Computed values

- Ba3SiO5 (P-43m), electrons: r²SCAN with spin–orbit coupling Seebeck coefficient at 300 K and a carrier concentration of 1e+18 cm⁻³ -386 μV/K, Seebeck coefficient at 300 K and a carrier concentration of 1e+19 cm⁻³ -197 μV/K, Seebeck coefficient at 300 K and a carrier concentration of 1e+20 cm⁻³ -60 μV/K
- Ga4BaO7 (P6_3/m), hole-type charge carriers: r²SCAN with spin–orbit coupling Seebeck coefficient at 300 K and a carrier concentration of 1e+18 cm⁻³ 746 μV/K, Seebeck coefficient at 300 K and a carrier concentration of 1e+19 cm⁻³ 548 μV/K, Seebeck coefficient at 300 K and a carrier concentration of 1e+20 cm⁻³ 351 μV/K, Seebeck coefficient at 300 K and a carrier concentration of 1e+21 cm⁻³ 164 μV/K
- AlAsS3 (C2/m), conduction-band electrons: r²SCAN with spin–orbit coupling Seebeck coefficient at 300 K and a carrier concentration of 1e+18 cm⁻³ -551 μV/K, Seebeck coefficient at 300 K and a carrier concentration of 1e+19 cm⁻³ -354 μV/K, Seebeck coefficient at 300 K and a carrier concentration of 1e+20 cm⁻³ -171 μV/K, Seebeck coefficient at 300 K and a carrier concentration of 1e+21 cm⁻³ -37 μV/K
- α-Hg2MoO4 (C2/c), holes: HSE06 with spin–orbit coupling Seebeck coefficient at 300 K and a carrier concentration of 1e+18 cm⁻³ 511 μV/K, Seebeck coefficient at 300 K and a carrier concentration of 1e+19 cm⁻³ 316 μV/K, Seebeck coefficient at 300 K and a carrier concentration of 1e+20 cm⁻³ 148 μV/K, Seebeck coefficient at 300 K and a carrier concentration of 1e+21 cm⁻³ 70 μV/K
- SrAs2O6 (P6_3/mcm), conduction-band electrons: HSE06 with spin–orbit coupling Seebeck coefficient at 300 K and a carrier concentration of 1e+18 cm⁻³ -396 μV/K, Seebeck coefficient at 300 K and a carrier concentration of 1e+19 cm⁻³ -205 μV/K, Seebeck coefficient at 300 K and a carrier concentration of 1e+20 cm⁻³ -66 μV/K
- Cu2Ba3K2Sb2S10 (C2/m), conduction-band electrons: r²SCAN with spin–orbit coupling Seebeck coefficient at 300 K and a carrier concentration of 1e+18 cm⁻³ -579 μV/K, Seebeck coefficient at 300 K and a carrier concentration of 1e+19 cm⁻³ -382 μV/K, Seebeck coefficient at 300 K and a carrier concentration of 1e+20 cm⁻³ -194 μV/K, Seebeck coefficient at 300 K and a carrier concentration of 1e+21 cm⁻³ -58 μV/K
- ZnCa3ON2 (P4/mmm), hole-type charge carriers: HSE06 with spin–orbit coupling Seebeck coefficient at 300 K and a carrier concentration of 1e+18 cm⁻³ 556 μV/K, Seebeck coefficient at 300 K and a carrier concentration of 1e+19 cm⁻³ 360 μV/K, Seebeck coefficient at 300 K and a carrier concentration of 1e+20 cm⁻³ 182 μV/K, Seebeck coefficient at 300 K and a carrier concentration of 1e+21 cm⁻³ 46 μV/K
- monoclinic silver orthovanadate, hole-type charge carriers: r²SCAN with spin–orbit coupling (remark: The undoped crystal's own electrons and holes change the coefficient by 10 μV/K or more up to 10¹⁸ per cm³ at 900 K, and the second set's often at heavier doping and lower temperature too. Those values hang on the gap, and on giving electrons and holes the same relaxation time. r2SCAN usually makes a gap too narrow. HSE06 gives these bands a gap of 2.03 eV) Seebeck coefficient at 300 K and a carrier concentration of 1e+18 cm⁻³ 615 μV/K, Seebeck coefficient at 300 K and a carrier concentration of 1e+19 cm⁻³ 418 μV/K, Seebeck coefficient at 300 K and a carrier concentration of 1e+20 cm⁻³ 228 μV/K, Seebeck coefficient at 300 K and a carrier concentration of 1e+21 cm⁻³ 81 μV/K
- Ag6TaVS8 (P-4m2), electrons: r²SCAN with spin–orbit coupling (remark: The undoped crystal's own electrons and holes change the coefficient by 10 μV/K or more up to 10¹⁸ per cm³ at 600 K and up to 10¹⁹ at 900 K, and the second set's often at heavier doping and lower temperature too. Those values, of which some even have their sign reversed, hang on the gap, and on giving electrons and holes the same relaxation time. r2SCAN usually makes a gap too narrow. HSE06 gives these bands a gap of 1.84 eV; The electrons are so heavy that they may hop rather than move in bands, which the calculation assumes) Seebeck coefficient at 300 K and a carrier concentration of 1e+18 cm⁻³ -719 μV/K, Seebeck coefficient at 300 K and a carrier concentration of 1e+19 cm⁻³ -520 μV/K, Seebeck coefficient at 300 K and a carrier concentration of 1e+20 cm⁻³ -321 μV/K, Seebeck coefficient at 300 K and a carrier concentration of 1e+21 cm⁻³ -116 μV/K
- ordered CdSe0.5S0.5 (P-4m2), conduction-band electrons: r²SCAN with spin–orbit coupling Seebeck coefficient at 300 K and a carrier concentration of 1e+18 cm⁻³ -233 μV/K, Seebeck coefficient at 300 K and a carrier concentration of 1e+19 cm⁻³ -82 μV/K, Seebeck coefficient at 300 K and a carrier concentration of 1e+20 cm⁻³ -23 μV/K
- CdCu2O4 (I4_1/a), hole-type charge carriers: r²SCAN with spin–orbit coupling (remark: The undoped crystal's own electrons and holes change the coefficient by 10 μV/K or more up to 10¹⁹ per cm³ at 600 K and up to 10²⁰ at 900 K, and the second set's often at heavier doping and lower temperature too. Those values, of which some even have their sign reversed, hang on the gap, and on giving electrons and holes the same relaxation time. r2SCAN usually makes a gap too narrow. HSE06 gives these bands a gap of 1.76 eV) Seebeck coefficient at 300 K and a carrier concentration of 1e+18 cm⁻³ 654 μV/K, Seebeck coefficient at 300 K and a carrier concentration of 1e+19 cm⁻³ 457 μV/K, Seebeck coefficient at 300 K and a carrier concentration of 1e+20 cm⁻³ 263 μV/K, Seebeck coefficient at 300 K and a carrier concentration of 1e+21 cm⁻³ 104 μV/K
- AgInS2 (silver indium disulfide) (R-3m), hole-type charge carriers: HSE06 with spin–orbit coupling Seebeck coefficient at 300 K and a carrier concentration of 1e+18 cm⁻³ 677 μV/K, Seebeck coefficient at 300 K and a carrier concentration of 1e+19 cm⁻³ 479 μV/K, Seebeck coefficient at 300 K and a carrier concentration of 1e+20 cm⁻³ 280 μV/K, Seebeck coefficient at 300 K and a carrier concentration of 1e+21 cm⁻³ 91 μV/K
- Na3POS3 (Cmc21), holes: r²SCAN with spin–orbit coupling (remark: The holes are so heavy that they may hop rather than move in bands, which the calculation assumes) Seebeck coefficient at 300 K and a carrier concentration of 1e+18 cm⁻³ 716 μV/K, Seebeck coefficient at 300 K and a carrier concentration of 1e+19 cm⁻³ 517 μV/K, Seebeck coefficient at 300 K and a carrier concentration of 1e+20 cm⁻³ 322 μV/K, Seebeck coefficient at 300 K and a carrier concentration of 1e+21 cm⁻³ 141 μV/K
- luzonite Cu3AsS4, hole-type charge carriers: r²SCAN with spin–orbit coupling (remark: The undoped crystal's own electrons and holes change the coefficient by 10 μV/K or more up to 10²⁰ per cm³ at 300 K, up to 10²⁰ at 600 K and up to 10²¹ at 900 K, and the second set's often at heavier doping and lower temperature too. Those values hang on the overlap, and on giving electrons and holes the same relaxation time. r2SCAN can close a real gap. HSE06 gives these bands a gap of 0.72 eV) Seebeck coefficient at 300 K and a carrier concentration of 1e+18 cm⁻³ 23 μV/K, Seebeck coefficient at 300 K and a carrier concentration of 1e+19 cm⁻³ 59 μV/K, Seebeck coefficient at 300 K and a carrier concentration of 1e+20 cm⁻³ 175 μV/K, Seebeck coefficient at 300 K and a carrier concentration of 1e+21 cm⁻³ 65 μV/K
- Ta2O5 (Cm), holes: r²SCAN with spin–orbit coupling Seebeck coefficient at 300 K and a carrier concentration of 1e+18 cm⁻³ 707 μV/K, Seebeck coefficient at 300 K and a carrier concentration of 1e+19 cm⁻³ 509 μV/K, Seebeck coefficient at 300 K and a carrier concentration of 1e+20 cm⁻³ 315 μV/K, Seebeck coefficient at 300 K and a carrier concentration of 1e+21 cm⁻³ 142 μV/K
- ZnBa2Sb2 (Ibam), hole-type charge carriers: r²SCAN with spin–orbit coupling (remark: The undoped crystal's own electrons and holes change the coefficient by 10 μV/K or more up to 10¹⁹ per cm³ at 600 K and up to 10¹⁹ at 900 K, and the second set's often at heavier doping and lower temperature too. Those values hang on the gap, and on giving electrons and holes the same relaxation time. r2SCAN usually makes a gap too narrow. HSE06 gives these bands a gap of 0.58 eV) Seebeck coefficient at 300 K and a carrier concentration of 1e+18 cm⁻³ 462 μV/K, Seebeck coefficient at 300 K and a carrier concentration of 1e+19 cm⁻³ 270 μV/K, Seebeck coefficient at 300 K and a carrier concentration of 1e+20 cm⁻³ 110 μV/K, Seebeck coefficient at 300 K and a carrier concentration of 1e+21 cm⁻³ 40 μV/K
- Ca2MgAsP (Cmc21), holes: r²SCAN with spin–orbit coupling Seebeck coefficient at 300 K and a carrier concentration of 1e+18 cm⁻³ 518 μV/K, Seebeck coefficient at 300 K and a carrier concentration of 1e+19 cm⁻³ 324 μV/K, Seebeck coefficient at 300 K and a carrier concentration of 1e+20 cm⁻³ 158 μV/K, Seebeck coefficient at 300 K and a carrier concentration of 1e+21 cm⁻³ 62 μV/K
- FeSi4P4 (P1), hole-type charge carriers: HSE06 with spin–orbit coupling Seebeck coefficient at 300 K and a carrier concentration of 1e+18 cm⁻³ 467 μV/K, Seebeck coefficient at 300 K and a carrier concentration of 1e+19 cm⁻³ 277 μV/K, Seebeck coefficient at 300 K and a carrier concentration of 1e+20 cm⁻³ 129 μV/K, Seebeck coefficient at 300 K and a carrier concentration of 1e+21 cm⁻³ 62 μV/K
- V3RhO9 (C2/c), conduction-band electrons: r²SCAN with spin–orbit coupling (remark: The undoped crystal's own electrons and holes change the coefficient by 10 μV/K or more up to 10¹⁹ per cm³ at 900 K, and the second set's often at heavier doping and lower temperature too. Those values hang on the gap, and on giving electrons and holes the same relaxation time. r2SCAN usually makes a gap too narrow. HSE06 gives these bands a gap of 2.19 eV) Seebeck coefficient at 300 K and a carrier concentration of 1e+18 cm⁻³ -528 μV/K, Seebeck coefficient at 300 K and a carrier concentration of 1e+19 cm⁻³ -333 μV/K, Seebeck coefficient at 300 K and a carrier concentration of 1e+20 cm⁻³ -159 μV/K, Seebeck coefficient at 300 K and a carrier concentration of 1e+21 cm⁻³ -77 μV/K
- Cu2Al2Te3Se (C2), holes: HSE06 with spin–orbit coupling Seebeck coefficient at 300 K and a carrier concentration of 1e+18 cm⁻³ 437 μV/K, Seebeck coefficient at 300 K and a carrier concentration of 1e+19 cm⁻³ 254 μV/K, Seebeck coefficient at 300 K and a carrier concentration of 1e+20 cm⁻³ 115 μV/K, Seebeck coefficient at 300 K and a carrier concentration of 1e+21 cm⁻³ 42 μV/K
- orthorhombic dibarium silicate (Pnma), conduction-band electrons: r²SCAN with spin–orbit coupling Seebeck coefficient at 300 K and a carrier concentration of 1e+18 cm⁻³ -453 μV/K, Seebeck coefficient at 300 K and a carrier concentration of 1e+19 cm⁻³ -259 μV/K, Seebeck coefficient at 300 K and a carrier concentration of 1e+20 cm⁻³ -96 μV/K, Seebeck coefficient at 300 K and a carrier concentration of 1e+21 cm⁻³ -50 μV/K
- Sr3SiO5 (strontium oxyorthosilicate) (P4/ncc), conduction-band electrons: r²SCAN with spin–orbit coupling Seebeck coefficient at 300 K and a carrier concentration of 1e+18 cm⁻³ -382 μV/K, Seebeck coefficient at 300 K and a carrier concentration of 1e+19 cm⁻³ -194 μV/K, Seebeck coefficient at 300 K and a carrier concentration of 1e+20 cm⁻³ -60 μV/K, Seebeck coefficient at 300 K and a carrier concentration of 1e+21 cm⁻³ -42 μV/K
- α-tungstia (P4/ncc), conduction-band electrons: HSE06 with spin–orbit coupling Seebeck coefficient at 300 K and a carrier concentration of 1e+18 cm⁻³ -518 μV/K, Seebeck coefficient at 300 K and a carrier concentration of 1e+19 cm⁻³ -320 μV/K, Seebeck coefficient at 300 K and a carrier concentration of 1e+20 cm⁻³ -126 μV/K, Seebeck coefficient at 300 K and a carrier concentration of 1e+21 cm⁻³ -16 μV/K
- usovite (Al2MgCaBa2F14), hole-type charge carriers: HSE06 with spin–orbit coupling (remark: The holes are so heavy that they may hop rather than move in bands, which the calculation assumes) Seebeck coefficient at 300 K and a carrier concentration of 1e+18 cm⁻³ 764 μV/K, Seebeck coefficient at 300 K and a carrier concentration of 1e+19 cm⁻³ 566 μV/K, Seebeck coefficient at 300 K and a carrier concentration of 1e+20 cm⁻³ 368 μV/K, Seebeck coefficient at 300 K and a carrier concentration of 1e+21 cm⁻³ 176 μV/K